Calculated properties

We ran HISS on interstitial H in the Si$_4$O$_5$N$_2$/Si(001) interface region (0.4 Å into the Si from interface 2, bonded to 1 Si at charge +1, bonded to 1 Si at charge -1) (remark: one site in one model; the same calculation in HSE06 missed its lab check) and found that its effective electron correlation energy, U_eff, of the defect in charge state 0 is 0.23 eV.
When tetrakis(dimethylamido)hafnium adsorbed on a full inhibitor layer of thiophene (bound by thiophene → C4H4S*; 2.7 per nm²), less one molecule per cell, on bare W(110) surface (1.48 nm² cell) is calculated with transition-state theory on optB88-vdW//r2SCAN+rVV10 (remark: not checked against measurements; with estimated vibrations), the activation energy for molecular desorption from the Arrhenius equation at 250 °C is 1.06 eV, the log10 of the first-order rate constant for molecular desorption in s⁻¹ at 150 °C is 6.5, the log10 of the first-order rate constant for molecular desorption in s⁻¹ at 250 °C is 8.9 and the log10 of the first-order rate constant for molecular desorption in s⁻¹ at 350 °C is 10.5.
We ran r2SCAN+rVV10 on Mo(110) under a methylated silica monolayer that faces it with 4 metal-bound oxygens per Si8O12 cell (a model of a low-k dielectric) (remark: an idealized interface) and found that its closest Mo-O distance is 2.13 Å, its closest Mo-Si distance is 3.35 Å, its work function including the monolayer's own dipole is 2.89 eV and its Bader charge of the monolayer per cell is -2.92 e.
When gaseous AlCpH (name: (cyclopentadienyl)hydridoaluminium) is calculated with B2GP-PLYP-D3(BJ)//ωB97X-D3(BJ) (remark: not checked against measurements), the VIE is 6.43 eV, the adiabatic ionization energy (AIE) is 5.32 eV, the EA (vertical) is 0.21 eV, the adiabatic EA with rearrangement of the anion is 1.13 eV and the vertical photodetachment energy of the anion in its rearranged form is 1.96 eV.
When an O atom (in Cl3GaHHfO2; bonded to Ga and Hf) of the adsorbed product of the step Ga-O-H* + HfCl4 → Ga-O-HfCl3* + HCl (earlier: GaMe3 binds at O-H and loses Me as CH4, then H2O replaces the grafted group's Me with OH, releasing CH4 (twice)) on α-cristobalite SiO$_2$(101) slab with single (Q3) silanols at a coverage of 4.9 nm⁻² (coverage 0.61 per nm²) is calculated with HSE06 ΔSCF on r2SCAN+rVV10 geometries (remark: its lab check passed, but had no case like this; the product may have lower forms), the O 1s BE (vs. E$_{vac}$ of the adsorbate-free surface, one-point calibration to experiment) is 536.51 eV and the O 1s chemical shift referenced to the substrate's own O 1s line is -1.44 eV.
We ran transition-state theory on r2SCAN+rVV10 on the reaction Si-N + HF → Si-F + H-N of one molecule with one Si-N bond in amorphous SiOCN containing 11 atomic percent hydrogen (modeled as Si$_{40}$O$_{40}$N$_{18}$C$_{10}$H$_{14}$) (at one 1.75 Å bond picked for a low product, with the attacked Si bonded to 2 O and 2 N, and the leaving N to 3 Si at angles of 125° and 126° to the bond) (remark: not checked against measurements; the glass is a bond-switching model; no tunnelling or back reaction) and found that its log10 of the pre-exponential factor in s⁻¹ at 900 °C, including the zero-point contribution is 12.3.
When P42/nmc tetragonal Hf$_{0.5}$Zr$_{0.5}$O$_2$, Y on 6.25% of cation sites, compensating O vacancies on 1.56% of O sites (clamped to the polar phase's (111) plane at +2% biaxial strain, in its own lowest orientation, one quasi-random Hf15Zr15Y2O63 cell) is calculated with DFT (LDA) (remark: the same calculation in r2SCAN+rVV10 missed its lab check; the tetragonal cell is distorted, and is tetragonal only on average), the relative energy (polar Pca2_1 film = 0) is -4.8 meV per formula unit.
We ran r2SCAN+rVV10 on a surface Co atom (bonded to 7 Si, and to Sn of the adsorbate; 0.3 Å below the adsorbate-free surface's top heavy atom) beside intact adsorbed Sn(NMe2)4 on pristine CoSi$_2$(111) terminated by a complete Si–Co–Si triple layer (coverage 0.91 per nm²) (remark: partly dissociated, with a bond stretched by over 18%; at best metastable, as a reacted form is lower) and found that its Co-Si bond length (min) is 2.31 Å, its largest bond length d(Co–Si) is 2.52 Å and its distance from surface Co to the bonded Sn atom of the adsorbate is 2.59 Å.
We ran hybrid DFT (HSE06) on a vacancy–fluorine defect pair ($\mathrm{V_{Ga}}$–$\mathrm{F_{O}}$) in beta-Ga$_2$O$_3$ (C2/m, #12) (in its lowest form at each charge) (remark: not checked against measurements) and found that its lowest principal elastic dipole moment at charge -2 and E$_F$ = E$_v$ (positive sign: defect expands the lattice) is -15.2 eV, its intermediate principal value of the elastic dipole tensor (positive = expansive) for charge state -2, Fermi level at the VBM is 4.0 eV and its highest elastic dipole principal value for the defect with charge -2, Fermi level at the top of the valence band (expansion positive) is 8.2 eV.
We ran scalar-relativistic r2SCAN on a free pair of neutral carbon and technetium atoms (lowest electronic state found, the interaction energy over the bare nuclei's repulsion) (remark: not checked against measurements) and found that its V(r)/[Z₁Z₂e²/(4πε₀r)] at a separation of 0.45 Å is 0.0883, its V(r)/[Z₁Z₂e²/(4πε₀r)] at a separation of 0.5 Å is 0.0726 and its V(r)/[Z₁Z₂e²/(4πε₀r)] at a separation of 0.6 Å is 0.0498.
When an In atom (neighbours O at 2.08, 2.13, 2.13, 2.15 and 2.33 Å; nearest metal Zn at 2.99 Å; 5.32 Å from the defect) at an O vacancy (charge +1; the missing O was bonded to 2 In, 1 Ga and 1 Zn; nearest metals In at 1.9 Å, Zn at 2.2 Å, Ga at 2.3 Å, In at 2.8 Å and Zn at 3.7 Å) in a-In–Ga–Zn–O with cation ratio In:Ga:Zn = 2:1:3 is calculated with HSE06 on r2SCAN geometries (remark: a learned potential made the glass; this form is never the stable one in HSE06), the s-channel spin population in the atom's projector augmented-wave sphere is 0.002 electrons, the n$_p$↑ − n$_p$↓ within the atomic PAW sphere is 0.001 electrons and the local d spin magnetization in the PAW sphere is 0.000 electrons.
When the gas-phase reaction Se(OiPr)2 → Se(OH)(OiPr) + propene is calculated with ωB97M(2)//PBE0-D3(BJ) (remark: not checked against measurements), the enthalpy of reaction at 298 K is 77.6 kJ mol⁻¹.
When the gas-phase reaction TiCp2F2 → TiCp2F + F is calculated with r2SCAN-D4//PBE0-D3(BJ), the DH_298 (bond dissociation enthalpy) is 482.3 kJ mol⁻¹.
When the reaction Ta(CH3NCH2)(N(CH3)2)* → Ta(N(CH3)2)* + CH3NCH2* on N-terminated ε-TaN(10-11) is calculated with RPBE//rev-vdW-DF2, the intrinsic activation energy of the surface step, from the adsorbed reactant is 0.85 eV.
When gaseous Mg(NEtMe)(OH) (name: (ethylmethylamido)(hydroxo)magnesium) is calculated with ωB97X-D3(BJ), the r(Mg-N) is 1.898 Å, the r(Mg-O) is 1.767 Å and the N–Mg–O angle is 177 °.
We ran scalar-relativistic ωB97M-V on a free pair of neutral indium and gold atoms (lowest electronic state found, head-on collision, by centre-of-mass energy) (remark: not checked against measurements) and found that its closest-approach distance at 1000 eV is 0.759 Å and its closest-approach distance at 3000 eV is 0.558 Å.
When the initial uptake of tricarbonyl(2,3-dimethylbutadiene)ruthenium after the inhibitor acetic acid (100 Pa; a layer with a one-molecule gap in each cell wherever it stays) on bare (100)-oriented TiN relative to amorphous Si$_3$N$_4$ with surface group densities of 4.3 nm⁻² for NH$_2$ and 4.3 nm⁻² for NH (precursor at 10 Pa) is calculated with transition-state theory on r2SCAN+rVV10 (no better than guessing on published processes) (remark: this method missed its lab check on sticking probabilities; first steps on ideal surfaces, not a film's selectivity; one patch of a glass that a learned potential made; the limits are for a further step that takes 1 s or no time; the slab has a lower form; this approach missed its lab check on selectivity; uptake on Si3N4 is rough; uptake on TiN(100) may be too low), the lower end of the estimated range of log10 of the TiN(100) versus Si$_3$N$_4$ uptake-rate ratio at 150 °C is -1.3, the lower end of the estimated range of log10 of the TiN(100) versus Si$_3$N$_4$ uptake-rate ratio at 250 °C is -3.7, the lower end of the estimated range of log10 of the TiN(100) versus Si$_3$N$_4$ uptake-rate ratio at 350 °C is -5.7, the upper limit of the common logarithm of the ratio of the uptake rate on the (100) surface of TiN to that on Si$_3$N$_4$ at 150 °C is 11.7, the upper limit of the common logarithm of the ratio of the uptake rate on the (100) surface of TiN to that on Si$_3$N$_4$ at 250 °C is 9.3 and the upper limit of the common logarithm of the ratio of the uptake rate on the (100) surface of TiN to that on Si$_3$N$_4$ at 350 °C is 7.4.
We ran transition-state theory on rev-vdW-DF2//r2SCAN+rVV10 on the reaction O-H* + MoO2Cl2 → O-MoO2Cl* + HCl at a full inhibitor layer of 1-octanethiol (bound by OctSH + OH* → C8H17S* + H2O; 4.5 per nm²), less one molecule per cell, on amorphous Al$_2$O$_3$ surface bearing 7.2 OH groups per nm² (1.11 nm² cell, gas at 10 Pa) (remark: not checked against measurements; one patch of a glass that a learned potential made; the slab has a lower form; with estimated vibrations) and found that its log₁₀ of the net reaction rate per surface site (s⁻¹) at 250 °C, side reactions ignored is -2.6, its log₁₀ of the net reaction rate per surface site (s⁻¹) at 400 °C, side reactions ignored is -2.1 and its log₁₀ of the net reaction rate per surface site (s⁻¹) at 550 °C, side reactions ignored is -1.7.
We ran LAK + Landauer transport on carbon at a Σ7 (0001) twist boundary in hexagonal close-packed ruthenium (interstitial, 2.26 solute atoms per nm²) (remark: the same calculation in r2SCAN missed its lab check on pure metals' clean boundaries; the solute changed the boundary's structure; may not be converged) and found that its Δγ$_{GB}$ (specific resistance change from the clean GB) is -0.046 fΩ m², its RA product is 0.588 fΩ m², its electron reflection coefficient R (mean) is 49.9 % and its Landauer conductance per unit cross-sectional area is 0.8490 ×10¹⁵ S/m².
We ran DFT (r2SCAN) on cubic GaAs (F$\bar{4}$3m, #216) (in uniaxial strain normal to (100), lateral lattice held) and found that its Cauchy stress at 18% tensile strain is 15.9 GPa, its Cauchy stress at 21% tensile strain is 17.4 GPa, its Cauchy stress at 24% tensile strain is 18.6 GPa, its Cauchy stress at 27% tensile strain is 19.5 GPa, its Cauchy stress at 30% tensile strain is 20.0 GPa and its Cauchy stress at 33% tensile strain is 20.2 GPa.
When the gas-phase dissociative ionization e⁻ + SnBrI3 → SnBrI2 + I⁺ + 2 e⁻ is calculated with r2SCAN-D4//ωB97X-D3(BJ) (remark: not checked against measurements), the thermochemical reaction threshold ΔE(0 K) is 12.57 eV.
We ran r2SCAN+rVV10 on wurtzite AlN alloyed with Mg and Zr at 16.7% and 16.7% of the cation sites, respectively ((0001) film at -2% biaxial strain, one quasi-random Al32Mg8Zr8N48 cell) and found that its mean Bader charge on Al atoms is 2.50 e, its mean Bader charge on Mg atoms is 1.69 e, its mean Bader charge on Zr atoms is 2.27 e and its mean Bader charge on N atoms is -2.32 e.
We ran HSE06 on r2SCAN geometries on an In atom (neighbours O at 2.11, 2.17, 2.20, 2.32 and 2.40 Å; H at 1.82 Å; nearest metal Ga at 3.04 Å; 1.82 Å from the defect) at an O vacancy holding one H (charge -1; as H on metal; the missing O was bonded to 2 In and 1 Ga; nearest metals In at 1.9 Å, In at 2.5 Å, Ga at 3.1 Å, Ga at 3.7 Å and Ga at 3.8 Å) in amorphous-phase InGaZnO$_4$ (remark: such values missed their lab check, which had only other elements; a learned potential made the glass; it may ionize in a larger cell; metals trap two of the electrons, and in HSE06 such forms are almost never as stable as charge +1) and found that its ¹¹⁵In quadrupole coupling C_Q (eQV_zz/h) is 370 MHz and its asymmetry parameter of the nuclear quadrupole interaction is 0.61.
When the gas-phase reaction SnCl3(OMe) → SnHCl3 + HCHO is calculated with ωB97M(2)//PBE0-D3(BJ) (remark: not checked against measurements), the enthalpy of reaction at 298 K is 104.5 kJ mol⁻¹.
We ran r2SCAN+rVV10 on W adatom on a free-standing 1T-PtSe$_2$ monolayer with a nearest-neighbour Se divacancy across the layer, one vacancy in the top and one in the bottom face (where it lands, in a periodic sheet of 46 atoms) and found that its E$_{HOMO}$ − E$_{vac}$ (atom side) is -5.51 eV and its LUMO energy relative to the vacuum level on the atom's side is -4.99 eV.
When the reaction IrF* → Ir* + F* on Ir(111) precovered with 7.8 O per nm² (1.03 nm² cell) is calculated with r2SCAN+rVV10//rev-vdW-DF2 (remark: this method puts whole depositions too far uphill), the reaction energy with each species adsorbed separately is 0.27 eV.
We ran r2SCAN+rVV10 on Si-doped m-HfO$_2$ (P21/c), 6.25 cat% Si (clamped to the polar phase's (111) plane at -1% biaxial strain, in its own lowest orientation, one quasi-random Hf30Si2O64 cell) (remark: not checked against measurements; the monoclinic phase is strongly distorted) and found that its shortest lattice parameter of the pseudocubic cell is 5.003 Å, its middle pseudocubic lattice parameter is 5.138 Å and its pseudocubic long-axis length is 5.364 Å.
We ran ωB97M-V//ωB97X-D3(BJ) on formation of the WCl$_5$⁻ product ion from gas-phase WCl$_5$(NCO)⁻ by NCO loss (remark: not checked against measurements; far from the other functionals) and found that its 0 K dissociation energy is 3.15 eV.
When Be-doped rock-salt MgO (2 Be replacing Mg in 16 formula units) (one quasi-random cell, (111) film clamped to the lattice of NbN, space group P1, pseudocubic axes a ≤ b ≤ c) is calculated with PBEsol on r2SCAN+rVV10 geometries (remark: not checked against measurements), the mean Born dynamical charge of oxygen in the a direction is -1.97 e, the ⟨Z*$_{bb}$⟩ of O is -1.98 e and the average dynamical effective charge of oxygen in the c direction is -1.98 e.
We ran scalar-relativistic r2SCAN on a free pair of neutral lanthanum and mercury atoms (lowest electronic state found, spin-unrestricted) and found that its total spin squared ⟨S²⟩ at an interatomic distance of 2.6 Å is 3.76, its total spin squared ⟨S²⟩ at an interatomic distance of 2.8 Å is 3.76 and its total spin squared ⟨S²⟩ at an interatomic distance of 3 Å is 3.76.
We ran HSE06 on r2SCAN+rVV10 geometries on a free-standing (100) film of 6 cation layers cut from polar orthorhombic (Pca21) ZrO2 (polar axis c, 1×2 cell, bare) (remark: not checked against measurements; the k-mesh can miss a band edge) and found that its electron affinity E$_{vac}$ − E$_C$ (bulk E$_C$, avg. of both faces) is 3.02 eV.
We ran DFT (r2SCAN) on Ag on Mo's site at the top of the slip by 1/2[1-11] on (110) in Mo (Im-3m) and found that its net atomic charge of Ag from Bader analysis, site nearest the fault plane is -0.62 e, its d$_{min}$(Ag–X) at the site nearest the fault plane, X = any neighboring atom is 2.774 Å, its silver Bader net charge away from the fault (bulk-like site) is -0.61 e, its d$_{NN}$(Ag) far from the fault is 2.791 Å and its relaxation volume far from the fault is 1.2 Å^3.